Computed values

compound, symmetry, method, remark, result
cubic perovskite BaCrO3, "Pm-3m, No. 221", DFT (r2SCAN), not the ground state, density 6.539 g/cm³; mean nearest-neighbour distance 2.123 angstrom; cell length a 3.921 angstrom; avg. NN distance at the Cr site (6 neighbors) 1.960 angstrom
NbV3O8, "Cmmm, No. 65", HSE03, -, highest spin moment of any atom 1.122 Bohr magnetons